RPBE//rev-vdW-DF2 gives SiH₂Cl₂* dissociation into SiHCl₂* and H* on Si-terminated TaSi₂(101̄2) with 7.9 preadsorbed Br atoms per nm² (surface cell area 1.53 nm²) (remark: the surface itself rearranges; the layer rearranges into a higher form than its reference, and a lower one may exist; the layer has a lower arrangement that the search missed; may include a further rebuilding of the surface; the barrier may be far too high, as the top wasn't joined to the reactant; no saddle, as the path falls straight to the products) a maximum of the proposed path's energy profile (separately adsorbed products set to zero) of 1.21 eV.
rev-vdW-DF2 gives NbF₅ on Si-terminated NbSi₂(101̄2) with 13.7 F atoms per nm² preadsorbed (surface cell area 1.53 nm²) (remark: this method missed its lab check on clean surfaces; the surface itself rearranges; an adsorbed state may be short-lived; it may split as it lands; may include a further rebuilding of the surface) an energy of adsorption (negative = exothermic) of -0.44 eV.
r²SCAN predicts that Cr segregated to the coincidence interface between Ru(0001) and Si-terminated 3C-SiC(111) (0.76 nm² of interface per solute atom, surface cell ratio 4:3, relative rotation 30°, residual SiC strain 1.4% / 1.4%) (remark: not checked against measurements; an idealized interface, with no sites tried inside the SiC) has a free-surface segregation energy of a substitutional solute in ruthenium, segregated to the Ru fracture surface (negative if bound) of -0.32 eV.
r²SCAN predicts that an O atom (bonded to 1 Ga and 2 Zn; 2.79 Å from the defect) at an O vacancy holding one H (charge +1; as H on metal; the missing O was bonded to 1 Ga and 2 Zn; nearest metals Ga at 1.8 Å, Zn at 1.9 Å, Zn at 2.6 Å, Zn at 3.4 Å and Ga at 3.4 Å) in amorphous Ga-Zn mixed oxide with a molar Ga-to-Zn ratio of 1:2 (remark: not checked against measurements; a learned potential made the glass; without the cell's charged background, about 0.2 eV higher per unit of positive charge; with the core hole its sign may differ) has an initial-state contribution to the O 1s binding energy shift from the average over O atoms in the defect-free film of -0.40 eV and an O 1s binding energy shift in the initial-state approximation, relative to the same atom without the defect of 0.12 eV.
HSE06 gives the Nb_{Hf}–V_{O} complex in monoclinic HfO₂ (P2₁/c) (charge -1, spin 1, on the O site with 4 Hf at a mean 2.20 Å, about C1 symmetry, nucleus: Hf with 6 O at 2.00 to 2.27 Å, 3.28 Å from the atom with the most spin) (remark: hardly checked against measurements for such a metal; the isotropic part lacks core polarization) a Hf-177 isotropic HFCC of -11.6 MHz and a ¹⁷⁷Hf anisotropic hyperfine parameter b (A∥ = a + 2b) of -0.94 MHz.
HSE06 gives the Ru_{Zr} defect in baddeleyite (ZrO₂) (charge -3, spin 1/2, about C1 symmetry, nucleus: Zr with 7 O at 2.12 to 2.30 Å and 1 Ru at 2.68 Å, 2.68 Å from the atom with the most spin) (remark: hardly checked against measurements for such a metal; this charge is never the stable one; the isotropic part is numerically unsure by about 3 MHz; the isotropic part lacks core polarization) a ⁹¹Zr principal hyperfine coupling constant of smallest magnitude of -0.09 MHz, a zirconium-91 principal hyperfine coupling (intermediate in magnitude) of -0.71 MHz and a largest-magnitude principal value of the ⁹¹Zr hyperfine tensor of 3.21 MHz.
optB86b-vdW on r²SCAN geometries predicts that Au dissolved in MoP (P6̄m2) (chemical potentials bounded by the elemental phases or spontaneous vacancy formation, competing compounds not considered) (remark: not checked against measurements) has a Mo-rich equilibrium activation enthalpy of interstitial diffusion, with its most stable site as the zero of energy of 6.27 eV and a P-rich equilibrium activation enthalpy of interstitial diffusion, with its most stable site as the zero of energy of 6.17 eV.
RPBE//rev-vdW-DF2 predicts that the reaction Al(CH3CH(CH2)CH3)Cl2* → AlCl2* + CH3CH(CH2)CH3* on Al/Cu-terminated η2-CuAl(001) (axes b < c < a) has an activation barrier relative to the adsorbed reactant of 0.69 eV and an Ea,app (from the gas-phase reactant) of -0.44 eV.